Simulation summary

1. interstitial fluorine at the (114)/[1-10] symmetric tilt boundary in WSi2 (C11b structure), one solute per 0.82 nm² of boundary area: RPBE (remark: not checked against measurements) segregation energy at the most stable site, relative to an interstitial site in bulk WSi2 (negative = favourable) -3.26 eV